As measured, Cl1 Ga1 Te1 (phase not stated) has a density of 4.17 g/cm³. According to r²SCAN+rVV10, Cl1 Ga1 Te1 [Pnma] has a density of 4.30 g/cm³ and a cohesive energy of 3.14 eV/atom.
According to r²SCAN+U, Cr1 In3 O6 [P1] has a density of 6.64 g/cm³.
According to DFT (r2SCAN), N3 Sr1 Ti2 [Immm] has a density of 4.96 g/cm³, an energy above competing phases of 45 meV/atom and a states at Fermi level of 0.36 per eV per atom.
According to DFT (r2SCAN), lanthanum aluminum germanide [I41md] has a density of 5.60 g/cm³, an energy above competing phases of -65 meV/atom, a cohesive energy of 4.60 eV/atom and a states at Fermi level of 0.12 per eV per atom.
At the r²SCAN+rVV10 level, O7 Te3 [P-1] shows a density of 5.49 g/cm³, an energy above competing phases of 143 meV/atom and a cohesive energy of 3.69 eV/atom.
At the DFT (r2SCAN) level, Tm2GaGe2 [P4/mbm] shows a density of 8.92 g/cm³, an energy above competing phases of 48 meV/atom and a states at Fermi level of 0.38 per eV per atom.
At the DFT-PBE level, Ir1 Mg2 Rh1 [Imm2] shows a density of 9.14 g/cm³, an energy above competing phases of 112 meV/atom, a cohesive energy of 4.29 eV/atom and a states at Fermi level of 0.47 per eV per atom.
At the r²SCAN+rVV10 level, Ca1 I1 S2 Sb1 [C2/m] shows a density of 4.14 g/cm³ and a cohesive energy of 3.72 eV/atom.
At the DFT (r2SCAN) level, Pb8 Pd5 [Pm-3m] shows a density of 11.54 g/cm³, a cohesive energy of 3.49 eV/atom and a states at Fermi level of 0.498 per eV per atom.
At the r²SCAN+rVV10 level, La(BF4)F2 [P21] shows a density of 4.27 g/cm³ and a cohesive energy of 5.73 eV/atom.
According to DFT (r2SCAN), OsAl2 [I4/mmm] has a density of 9.79 g/cm³, an energy above competing phases of -87 meV/atom and a cohesive energy of 5.73 eV/atom.
According to DFT (r2SCAN), MgCrN2 [R-3m] has a density of 4.71 g/cm³, an energy above competing phases of 35 meV/atom, a cohesive energy of 4.53 eV/atom and a states at Fermi level of 0.69 per eV per atom.
According to DFT (r2SCAN), B2 O8 P1 V1 [P-4] has a density of 2.72 g/cm³, an energy above competing phases of 24 meV/atom and a cohesive energy of 6.06 eV/atom.
At the r²SCAN+rVV10 level, B1 Cl2 Hf2 [P63/mmc] shows a density of 7.62 g/cm³, an energy above competing phases of 329 meV/atom, a cohesive energy of 5.75 eV/atom and a states at Fermi level of 0.35 per eV per atom.
Experiment gives Hf2InC (P63/mmc) a density of 11.57 g/cm³ (theoretical density from lattice parameters). At the DFT (r2SCAN) level, hafnium indium carbide MAX phase [P63/mmc] shows a density of 11.42 g/cm³, an energy above competing phases of -54 meV/atom, a cohesive energy of 6.50 eV/atom and a states at Fermi level of 0.23 per eV per atom.
At the DFT (r2SCAN) level, B1 Pt2 [P63/mmc] shows a density of 17.36 g/cm³, an energy above competing phases of 91 meV/atom, a cohesive energy of 6.04 eV/atom and a states at Fermi level of 0.60 per eV per atom.
According to DFT (r2SCAN), N2 Sc1 Zr1 [R-3m] has a density of 5.82 g/cm³, an energy above competing phases of 12 meV/atom, a cohesive energy of 6.91 eV/atom and a states at Fermi level of 0.24 per eV per atom.
According to DFT (r2SCAN), CaTi3S6 [P-31m] has a density of 2.96 g/cm³, an energy above competing phases of 10 meV/atom, a cohesive energy of 5.13 eV/atom and a states at Fermi level of 0.39 per eV per atom.
At the DFT (r2SCAN) level, Bi1 O6 Sc1 W1 [P3] shows a density of 7.26 g/cm³, an energy above competing phases of 38 meV/atom and a cohesive energy of 5.97 eV/atom.
According to DFT (r2SCAN), ThB2C [R-3m] has a density of 8.89 g/cm³, an energy above competing phases of -6 meV/atom, a cohesive energy of 7.08 eV/atom and a states at Fermi level of 0.17 per eV per atom.
According to DFT (r2SCAN), rubidium niobate [Pbcm] has a density of 4.08 g/cm³, an energy above competing phases of 105 meV/atom and a cohesive energy of 5.76 eV/atom.
At the DFT (r2SCAN) level, caesium tungstate [Fd-3m] shows a density of 5.38 g/cm³ and a cohesive energy of 5.25 eV/atom.
At the r²SCAN+rVV10 level, As4 B2 O17 Si4 [Cm] shows a density of 3.44 g/cm³, an energy above competing phases of 45 meV/atom and a cohesive energy of 5.70 eV/atom.
According to DFT (r2SCAN), Cr1 La2 Mn1 O6 [C2/m] has a density of 6.69 g/cm³, an energy above competing phases of 25 meV/atom and a cohesive energy of 6.24 eV/atom.
At the DFT (r2SCAN) level, Li2NiGa [F-43m] shows a density of 4.77 g/cm³, an energy above competing phases of 16 meV/atom, a cohesive energy of 2.92 eV/atom and a states at Fermi level of 0.43 per eV per atom.
According to optB86b-vdW, Zr2PTe2 [P-3m1] has a density of 6.18 g/cm³, an energy above competing phases of 6 meV/atom and a states at Fermi level of 0.39 per eV per atom.
Experiment gives AgCl (Fm-3m) a density of 5.569 g/cm³ (295 K) and a cohesive energy of 545 kJ/mol (heats of formation). At the r²SCAN+rVV10 level, rock-salt silver monochloride [Fm-3m] shows a density of 5.72 g/cm³, an energy above competing phases of -63 meV/atom and a cohesive energy of 2.91 eV/atom.
At the DFT (r2SCAN) level, C1 N1 Ti2 [P63/mmc] shows a density of 5.06 g/cm³, an energy above competing phases of 129 meV/atom, a cohesive energy of 6.82 eV/atom and a states at Fermi level of 0.33 per eV per atom.
At the r²SCAN+rVV10 level, Rb2SeI2Cl4 [I4/m] shows a density of 3.72 g/cm³, an energy above competing phases of 37 meV/atom and a cohesive energy of 2.57 eV/atom.
At the DFT (r2SCAN) level, LaNiGe3 [I4mm] shows a density of 7.34 g/cm³, an energy above competing phases of 12 meV/atom, a cohesive energy of 4.68 eV/atom and a states at Fermi level of 0.22 per eV per atom.
At the DFT (r2SCAN) level, Li8Y [I4/mmm] shows a density of 1.17 g/cm³, an energy above competing phases of 80 meV/atom, a cohesive energy of 1.78 eV/atom and a states at Fermi level of 0.66 per eV per atom.
According to r²SCAN+rVV10, KHBr2 [I4/mcm] has a density of 3.13 g/cm³ and a cohesive energy of 2.70 eV/atom.